Formula & Symmetry & Case & Method & ΔE$_f$ [eV per atom] \\
\hline
RbSnSb & Imm2 & - & r2SCAN+rVV10 & -0.37 \\
CaCdB$_2$O$_5$ & Pc & - & r2SCANh & -2.58 \\
Tl$_2$NiF$_4$ & I4/mmm & - & r2SCAN+rVV10 & -2.10 \\
Na2RaCdAs2 & Pmc21 & - & r2SCAN+rVV10 & -0.74 \\
SrMnCoGe2 & P4/nmm & - & r2SCAN & -0.42 \\
SbTeBr & P3m1 & - & vdW-DF3-opt2 & -0.36 \\
Ca2MnCoH8 & Amm2 & - & PBEsol & -0.37 \\
TiH3 & Fm-3m & - & PBE & -0.16 \\
Au2IBr & P42cm & - & r2SCAN+rVV10 & -0.07 \\
MgBe$_2$H$_6$ & F222 & - & r2SCANh & -0.10 \\
ordered PdSe$_{1.5}$S$_{0.5}$ & P2$_1$ & - & optB88-vdW & -0.27 \\
Ti4Ta7C7F2 & P3m1 & - & r2SCAN+rVV10 & -1.22 \\
DyMg$_7$ & P4/mmm & spin-restricted & PBE & -0.03 \\
Cs3Sr2Cl7 & I4/mmm & - & r2SCAN & -2.55 \\
Li$_4$SnS$_4$ & I4$_1$ & - & r2SCAN & -1.15 \\
NaPbFe$_2$O$_6$ & P1 & - & r2SCAN & -1.38 \\
Mn$_2$FeB$_2$ & P4/mbm & - & r2SCAN & -0.34 \\
U$_2$NiP & Pnma & - & r2SCAN & -0.58 \\
Li2FeGaO4 & Pc & - & r2SCAN+U & -2.09 \\
As$_4$Se$_2$S$_3$ & P2$_1$/m & - & r2SCAN+rVV10 & -0.14 \\
WC-type ZrTe & - & - & r2SCAN & -1.04 \\
Pb$_3$HgBr$_6$ & C2/m & - & r2SCAN+rVV10 & -0.91 \\
CsIn$_3$Te$_5$ & Cm & - & r2SCAN+rVV10 & -0.62 \\
TbScO$_3$ & R$\bar{3}$ & - & r2SCAN & -3.82 \\